DFT results

rev-vdW-DF2 predicts that mercury oxide (P42/ncm) has a magnetization M of 0.00 μB per atom.

DFT-LDA predicts that V5S4 (I4/m) has a magnetization M of 0.00 μB per atom.

GGA-PBE gives TiMnP (P-62m) a magnetization M of 0.07 μB per atom.

HSE gives α-NaMnO2 (C2/m) a magnetization M of 0.00 μB per atom.

r²SCAN+rVV10 gives CuCs2O2 (Ibam) (remark: the magnetic order is undecided) a magnetization M of 0.20 μB per atom.

r²SCAN predicts that CuAgO2 (P21/c) has a magnetization M of 0.00 μB per atom.

r²SCAN gives Li2NaB2O4F (C2/c) a magnetization M of 0.00 μB per atom.

r²SCAN gives PbFCl-type lanthanum fluoride selenide (P4/nmm) a magnetization M of 0.00 μB per atom.